crystal & space group & system & method & result \\
\hline
α-aluminium oxide & R$\bar{3}$c & $\mathrm{Pt_{Al}}$ defect, charge -1, spin 1, about C3 symmetry, nucleus: Al with 6 O at 1.84 to 2.01 Å, 2.81 Å from the atom with the most spin, mean of 3 alike & DD-PBE0 on HSE06 geometries & ²⁷Al C$_{Q}$ -1.89 MHz; atomic spin population (Voronoi partitioning) -0.003 electrons \\
wurtzite aluminium nitride & P6$_{3}$mc & $\mathrm{Li_{Al}}$ defect, charge -1, spin 1/2, about C3v symmetry, nucleus: Al with 4 N at 1.87 to 1.91 Å, 1.89 Å from the atom with the most spin, mean of 3 alike & hybrid DFT (HSE06) & ²⁷Al C$_{Q}$ 5.51 MHz; quadrupolar asymmetry parameter η$_{Q}$ 0.36; atomic spin population (Voronoi partitioning) -0.003 electrons; s contribution to the site's PAW-sphere spin magnetisation -0.003 electrons; p contribution to the site's PAW-sphere spin magnetisation -0.005 electrons; atomic d spin population ρ$_{d}$ (PAW sphere) 0.003 electrons \\